Simulation summary

cesium erbium selenide CsErSe₄ (space group No. 125)
functional: MACE-MPA-0 (machine-learned potential)
remark: not the ground state
atomic volume: 29.6 Å^3/atom